Simulation summary

Compound	Method	Remark	Result
body-centered cubic molybdenum	r²SCAN	not checked against measurements	ballistic conductance per area (across the (001) plane) 1.24 ×10¹⁵ S/m²; ballistic conductance per area (across the (110) plane) 1.16 ×10¹⁵ S/m²; ballistic conductance per area (across the (111) plane) 1.21 ×10¹⁵ S/m²; ballistic conductance per area (mean over all planes) 1.20 ×10¹⁵ S/m²
scission of SiH₃F* into SiH₂F* and H* on Si-terminated MnP-type RhSi(011) (cell axes ordered b < a < c)	harmonic transition-state theory on optB88-vdW//rev-vdW-DF2	the same calculation in rev-vdW-DF2 missed its lab check on barriers; no saddle was found on the path	log10 of the forward rate constant in s⁻¹ (200 °C) 11.9; log10 of the forward rate constant in s⁻¹ (300 °C) 12.4; log10 of the forward rate constant in s⁻¹ (400 °C) 12.8; log10 of the backward rate constant in s⁻¹ (300 °C, per site at unit coverages) 4.8; log10 of the reaction probability per collision from the gas (300 °C) -0.1